Calculated properties

Crystal  Symmetry  System  Theory  Remark  Result
IGZO (InGaZnO₄)  P2/m  Rh(Ga), Ga and Zn ordered in rows, charge -1, spin 1/2, about Cs symmetry, nucleus: In with 6 O at 2.15 to 2.23 Å, 3.63 Å from the atom with the most spin, mean of 2 alike  PBEsol on HSE06 geometries  -  quadrupole coupling eQVzz/h of ¹¹⁵In 164 MHz; net spin on the atom (in its Voronoi cell) -0.001 electrons
amorphous oxide with a metal composition of In:Ga:Zn = 5:1:6  -  H on metal at interstitial H (charge -1)  LAK on r2SCAN geometries  such values missed their lab check, which had only other elements; a learned potential made the glass; some sites include a lasting rearrangement of the glass; most sites probably have a lower form  size of the quadrupole coupling C_Q of ²H (mean over the 3 sites where it's bonded to 1 In and 2 Zn) 0.059 MHz; size of the quadrupole coupling C_Q of ²H (mean over the 6 sites where it's bonded to 2 Zn) 0.054 MHz
sphalerite-structure GaN:(Be,Zr) with 16.7 at.% Be and 16.7 at.% Zr relative to all cations  -  fully relaxed, single Ga₃₂Be₈Zr₈N₄₈ SQS  r2SCAN+rVV10  not checked against measurements  lattice constant a 4.491 Å
AlN(10-10), with one NH2 on each top Al and one H on each top N  -  band of the Al-N stretch of NH bonded to Al and Hf (mixed with the bend of NH bonded to Al and Hf; twist of NH2 bonded to Al and Hf; one mode per cell) at the reacting site before the step N-H* + N-Hf(NH2)3* → (N)2Hf(NH2)2* + NH3 (earlier: HfCl4 binds at N-H and loses Cl as HCl, then NH3 replaces the grafted group's Cl with NH2, releasing HCl (three times)), 0.9 nm² cell  DFT-PBEsol  another conformer than in r2SCAN+rVV10  harmonic wavenumber 792 cm-1
tantalum diboride (TaB₂)  P6/mmm  Zn diffusing by the vacancy mechanism, Ta-site substitutional–vacancy pair, vacancy also on the Ta site  RPBE on r2SCAN geometries  the same calculation in r2SCAN missed its lab check; an upper bound  activation energy of diffusion at a fixed vacancy concentration 5.10 eV
F on O's site in amorphous In-Ga-Zn oxide (In:Ga:Zn = 2:1:3)  -  at an O site originally bonded to Zn at 1.98 Å, Zn at 2.08 Å, In at 2.17 Å, In at 2.22 Å  DD-PBE0  a learned potential made the glass; not checked against measurements; one site in one model  Fermi level, counted upwards from the conduction band minimum, at which the ion takes two electrons and parts into a neutral O vacancy and a distant ion (charge +1) 0.69 eV
gaseous Mo(C2H4)(CO)4  -  name: tetracarbonyl(ethylene)molybdenum  binary-encounter-Bethe (BEB) theory on G0W0 levels//ωB97X-D3(BJ)  not checked against measurements  total electron-impact ionization cross section at 8 eV 0.0381 Å²; total electron-impact ionization cross section at 10 eV 1.02 Å²; total electron-impact ionization cross section at 12 eV 2.11 Å²; total electron-impact ionization cross section at 15 eV 3.88 Å²; total electron-impact ionization cross section at 20 eV 8.55 Å²; total electron-impact ionization cross section at 30 eV 15.9 Å²
tetragonal (P42/nmc) Hf₀.₅Zr₀.₅O₂ co-doped with 6.25 at.% La and 6.25 at.% Ta (cation basis)  -  in-plane lattice fixed to the polar phase's (001) plane at -2% biaxial strain, most stable orientation of this phase, one Hf₁₄Zr₁₄La₂Ta₂O₆₄ special quasirandom structure  HSE06 on r2SCAN+rVV10 geometries  the same calculation in r2SCAN+rVV10 missed its lab check  energy relative to the polar Pca21 film 10.9 meV per formula unit